Calculated properties

| crystal | space group | system | functional | result |
|---|---|---|---|---|
| SnO | Pca2$_{1}$ | - | HSE06 | mean electron mass 0.46 m_e |
| CaCoNiSi$_{2}$ | Imma | - | r2SCAN | density 4.769 g/cm³; mean distance to the nearest neighbour 2.414 Å; lattice constant a 5.518 Å; lattice constant b 19.69 Å; lattice constant c 5.483 Å |
| Al$_{6}$N$_{2}$P$_{3}$As | P3m1 | at a pressure of 2 GPa | r2SCAN | reflectance at 589 nm 24.41 %; refractive index at 589 nm 2.951; extinction coefficient at 589 nm 0.074; refractive index at 193 nm 2.086; extinction coefficient at 193 nm 2.625 |
| δ-GaSe | - | - | PET-OMat-S+D3(BJ) (machine-learned potential) | elastic constant C44 8.92 GPa; Poisson's ratio (Hill average) 0.253 |
| RbCuCoTe$_{2}$ | I-4m2 | - | LDA | net moment 0.5 μB/atom |
| VPt$_{2}$S$_{2}$Se$_{4}$ | P-3m1 | magnetic moments reversed on every other (10-10) plane | TM | net moment 0.0 μB/atom |
| CaBeNH | P3m1 | - | SevenNet-0 (machine-learned potential) | energy of formation -0.7 eV/atom |
| SnGe$_{3}$Te$_{4}$ | Pmmm | - | PBEsol | lowest optical phonon at the zone centre (negative if imaginary) -72.08 cm⁻¹; reflectance at 589 nm 77.21 %; refractive index at 589 nm 3.007; extinction coefficient at 589 nm 6.061; refractive index at 193 nm 1.505; extinction coefficient at 193 nm 2.190 |
| CdCr$_{2}$GeO$_{6}$ | R3 | in the unit cell of CdCr$_{2}$SnO$_{6}$ | HSE06 | net moment 0.6 μB/atom |
| CrIr$_{3}$ | P6$_{3}$/mmc | +2.25% uniaxial strain parallel to [0001] | r2SCAN | density of states within about 0.2 eV of the Fermi level 0.731 states/eV per atom; spin polarisation near the Fermi level 37.66 %; largest spin moment on one atom 2.135 μB |
| NaTaF$_{6}$ | P4$_{2}$/mcm | under +6.75% shear between [001] and [110] | HSE06+BSE | binding energy of the lowest direct exciton 3.870 eV; energy of the lowest bright exciton 5.825 eV; refractive index at 589 nm with excitons 1.528 |
| BaScCuSe$_{3}$ | Cmcm | +1.5% uniaxial strain parallel to [100] | PBEsol | hole mass (harmonic mean over directions) 0.386 m_e; energy relative to the unstrained cell 1.504 meV/atom; uniaxial stress, positive in tension 1.413 GPa |
| AgSn$_{2}$Se$_{3}$ | C2/c | - | r2SCAN | density of states within about 0.4 eV of the Fermi level 0.347 states/eV per atom; energy relative to the Immm order 8.390 meV/atom |
| MnAu$_{5}$Sb | P4/mmm | - | LDA | energy of formation 0.1 eV/atom |
| Fe$_{3}$TlCd$_{2}$ | P4/mmm | - | SevenNet-l3i5 (machine-learned potential) | lowest optical phonon at the zone centre (negative if imaginary) 55.57 cm⁻¹ |
| Hg3SnSe2Br6 | C2/m | - | HSE06 | mean distance from the Sn site to its 6 nearest neighbours 2.621 Å |